Simulation summary

* single gas-phase pair of neutral Ni and Se atoms, lowest electronic state found, the interaction energy over the bare nuclei's repulsion: scalar-relativistic r²SCAN (remark: not checked against measurements) interatomic screening function at 1.2 Å separation 0.00300, interatomic screening function at 1.3 Å separation 0.00186, interatomic screening function at 1.4 Å separation 0.00107, interatomic screening function at 1.5 Å separation 0.000511, interatomic screening function at 1.6 Å separation 0.000119, interatomic screening function at 1.8 Å separation -0.000331
* single gas-phase pair of neutral Zn and Ir atoms, lowest electronic state found, the interaction energy over the bare nuclei's repulsion: scalar-relativistic r²SCAN (remark: not checked against measurements) interatomic screening function at 0.8 Å separation 0.0109, interatomic screening function at 0.9 Å separation 0.00737
* single gas-phase pair of neutral Ar and Mo atoms, lowest electronic state found, the interaction energy over the bare nuclei's repulsion: scalar-relativistic r²SCAN (remark: not checked against measurements) interatomic screening function at 0.25 Å separation 0.187, interatomic screening function at 0.3 Å separation 0.148, interatomic screening function at 0.35 Å separation 0.121, interatomic screening function at 0.4 Å separation 0.0963, interatomic screening function at 0.45 Å separation 0.0773, interatomic screening function at 0.5 Å separation 0.0632
* an isolated pair of neutral F and Ru atoms, lowest electronic state found, the interaction energy over the bare nuclei's repulsion: scalar-relativistic r²SCAN (remark: not checked against measurements) interatomic screening function at 0.2 Å separation 0.263, interatomic screening function at 0.25 Å separation 0.205, interatomic screening function at 0.3 Å separation 0.160, interatomic screening function at 0.35 Å separation 0.127, interatomic screening function at 0.4 Å separation 0.103, interatomic screening function at 0.45 Å separation 0.0845